Calculated properties

compound; space group; case; theory; remark; result
orthorhombic TiSi; Pnma; O–vacancy complex (O_i–V_Ti); PBEsol; not checked against measurements; "E_f − E_f,min for O sites, Ti-rich limit bounded by zero native defect formation energy 5.51 eV; E_f − E_f,min for O sites, Si-rich limit bounded by zero native defect formation energy 0.00 eV; relative formation energy of O (most stable site = 0) at chemical potentials midway between the two limits 2.18 eV"
trigonal Al3Cu2; P-3m1; off-center O_Cu; PBEsol; "not checked against measurements; a lower pair with a displaced host atom isn't counted"; E_f − E_f,min for O sites, Cu-rich limit bounded by zero native defect formation energy 0.20 eV
orthorhombic HfSi2; Cmcm; O–vacancy complex (O_i–V_Hf); PBEsol; not checked against measurements; "E_f − E_f,min for O sites, Hf-rich limit bounded by zero native defect formation energy 2.81 eV; E_f − E_f,min for O sites, Si-rich limit bounded by zero native defect formation energy 0.00 eV; relative formation energy of O (most stable site = 0) at chemical potentials midway between the two limits 0.97 eV"